{"formula": "La3Se2S", "sg": "P-3m1", "xc": "r2SCAN+rVV10", "remark": "metallic, and in good metals electrons carry most of the heat", "ratio of bulk modulus to shear modulus": 2.15, "longitudinal sound velocity [km s⁻¹]": 4.56, "shear sound velocity [km s⁻¹]": 2.44, "Debye sound velocity vD [km s⁻¹]": 2.73, "Debye temperature [K]": 271, "lower limit of lattice thermal conductivity [W m-1 K-1]": 0.58}
{"formula": "C15H14CoN2O4", "sg": "P-1", "xc": "r2SCAN+rVV10", "bulk modulus B [GPa]": 21}